Simulation summary

LDA gives sphalerite-structure ZnO:(Li,Y) with 8.33 at.% Li and 8.33 at.% Y relative to all cations (stress-free, one quasi-random Zn40Li4Y4O48 cell) (remark: not checked against measurements) a unit-cell dimension a of 4.526 Å.
HSE06 predicts that a Ba substitutional on Hf paired with H in an interstitial position in monoclinic hafnium oxide (net spin 1 μB at charge 0 and 0 μB at charge -1, in a metastable form at charge -1) (remark: one charge is never the lowest (negative U)) has a (0/1-) defect level above the top of the valence band of 1.37 eV and a (0/1-) defect level below the bottom of the conduction band of 4.35 eV.
HISS gives a P substitutional on Si in sinoite (disilicon dinitride oxide) (net spin 1 μB at charge -2 and 0 μB at charge -3, in a metastable form at charge -2) (remark: it has rearranged away from the named sites; one charge is never the lowest (negative U); such values missed their lab check) an E_rel (q = -2, from the q = -3 geometry) of 1.01 eV, a Huang–Rhys factor S for relaxation in charge state -2 from the geometry of charge state -3 of 23, a 1D effective phonon energy ħΩ, charge -2, -2/-3 CCD of 37 meV, an E_rel (q = -3, from the q = -2 geometry) of 1.10 eV, a Huang–Rhys factor S for relaxation in charge state -3 from the geometry of charge state -2 of 22 and a 1D effective phonon energy ħΩ, charge -3, -2/-3 CCD of 42 meV.
HSE06-D3(BJ)//r²SCAN+rVV10 with a CCSD(T) cluster correction gives the etch step (*N)SiF3 + H2O(g) → *NH + SiF3(OH)(g) (H2O breaking the last Si-N back bond; once the site has reacted with 2 HF) on (0001) surface of β-Si3N4 terminated by F (6.0 nm⁻²) and NH (6.0 nm⁻²) (1.50 nm² cell) (remark: r2SCAN+rVV10 missed its lab check on barriers) a forward barrier from the adsorbed state of 1.67 eV, a relative TS energy (separated reactants = 0) of 1.25 eV and a reverse barrier height measured from the adsorbed product state of 1.95 eV.